DFT results

Crystal	Symmetry	Case	Functional	Remark	Top optical phonon [cm⁻¹]
ordered Ba0.8Ca0.2Te	No. 139	(110) plane strained biaxially by +1.6%	PBEsol	without LO-TO splitting	154
LiMgLaPd2	No. 119	-	HSE06	without LO-TO splitting	370
Cu3BS4	No. 121	-	HSE06	without LO-TO splitting	652
BaCoAsO6	P312	on the lattice of BaRhAsO6	MACE-MPA-0+D3(BJ) (machine-learned potential)	without LO-TO splitting	556
SrNiF6	No. 166	at 12 gigapascals	PBEsol	without LO-TO splitting	674
Al4N3P	No. 6	-	HSE06	without LO-TO splitting	734
CsAuS	Cmcm	-	PET-OMAD-S (machine-learned potential)	without LO-TO splitting	329
YIrInGa4	No. 123	-	PBEsol	without LO-TO splitting	228